DFT results

formula	case	functional	C-I distance in the transition state (breaking bond) [Å]	magnitude of the transition state's imaginary frequency (rigid slab) [cm-1]	net Bader charge on the adsorbate in the transition state [e]	zero-point correction to the forward barrier [eV]
dissociation of adsorbed CH3CH2I into adsorbed C2H5 and I on PF3-precovered Ru(0001) (2.9 PF3 per nm²)	1.02 nm² surface supercell	rev-vdW-DF2	2.52	237	0.12	-0.08